* CrF3 [P4/mbm, #127]: r²SCAN+U ratio of bulk to shear moduli (K/G) 1.41, longitudinal elastic wave velocity (vl) 6.60 km/s, transverse sound velocity 3.99 km/s, mean sound speed 4.41 km/s, Debye temperature (ΘD) 556 K, minimum lattice thermal conductivity 1.5 W/m-K
* In3Pd2Sr2 [C2/m, #12]: r²SCAN mean Bader effective charge QB of Sr 1.33 e, mean Bader effective charge QB of Pd -1.07 e, mean Bader effective charge QB of In -0.18 e